TASK run on La2O6SrZr (R3) (remark: doubtful) finished: conduction-band effective mass = 3.95 mₑ
rev-vdW-DF2 run on GaInSSe (Cm), two-dimensional (2D) nanosheet, layer count 3 finished: conduction-band effective mass = 0.39 mₑ
HSE12s+SOC run on Ca2HgBr6 (C2/m), sheet, 1 layer finished: conduction-band effective mass = 0.76 mₑ
HSE06 run on CdI2O2Pb2 (C2/m), two-dimensional (2D) nanosheet, layer count 2 finished: conduction-band effective mass = 0.34 mₑ
r2SCAN+rVV10 run on Ca4BiTe2I (I4/mmm) (remark: doubtful) finished: conduction-band effective mass = 0.34 mₑ
LDA run on F3LiNa2O3W (R3) finished: conduction-band effective mass = 2.93 mₑ
MVS run on ScTaN2O (Ima2) finished: conduction-band effective mass = 0.47 mₑ
r²SCAN run on GeO4Ra2 (I4/mmm) finished: conduction-band effective mass = 0.34 mₑ
HSE03+SOC run on HfSe4Te (C2/m), two-dimensional (2D) nanosheet, 1L (remark: doubtful) finished: conduction-band effective mass = 0.18 mₑ
r²SCAN run on AlAs3Ga2In3Sb3 (P31m) (remark: doubtful: the gap is so narrow that the bands may be inverted) finished: conduction-band effective mass = 0.04 mₑ
HSE06 run on CuS6Sc5Se2 (R3m) (remark: doubtful: the result may have an error that comes from the set-up or the analysis) finished: conduction-band effective mass = 0.59 mₑ
r²SCAN run on Ca4BiSb3O14 (C2/m) finished: conduction-band effective mass = 0.37 mₑ
rev-vdW-DF2 run on MoO3-II (P21/m) (remark: doubtful) finished: conduction-band effective mass = 1.00 mₑ
AM05 run on SrSn2O3 (Cmcm) finished: conduction-band effective mass = 0.15 mₑ
HSE06 run on Ag3Fr4NaS4 (C2/m) finished: conduction-band effective mass = 0.47 mₑ
r²SCAN run on CsK3Li2Sb2 (Pm) finished: conduction-band effective mass = 0.22 mₑ
r²SCAN run on HI2K (I4/mcm) (remark: doubtful: two programs disagree under PBEsol) finished: conduction-band effective mass = 0.77 mₑ
r2SCAN+D3(BJ) run on Al4InGaSe6 (Cm) (remark: doubtful) finished: conduction-band effective mass = 0.46 mₑ
TASK run on ZrSe2 (P63mc), sheet, 2 layers finished: conduction-band effective mass = 0.43 mₑ
r2SCAN+rVV10 run on GePdSe3 (C2/m) finished: conduction-band effective mass = 0.34 mₑ
PBEsol run on Ba3Hf2MnO9 (P-3m1) (remark: doubtful) finished: conduction-band effective mass = 0.97 mₑ
r2SCAN+D3(BJ) run on stibnite Sb2S3 (Pnma), sheet, 2 layers finished: conduction-band effective mass = 0.26 mₑ
r²SCAN run on INbSe12Ta2 (P-421c) finished: conduction-band effective mass = 0.65 mₑ
LDA run on MgZnAl4O8 (Amm2) finished: conduction-band effective mass = 0.38 mₑ